Simulation summary

At the DFT (PBE) level, Sc2GeHfO7 in Cm (under biaxial strain of +2% in the (001) plane) shows an electron effective mass m* of 1.69 m_0.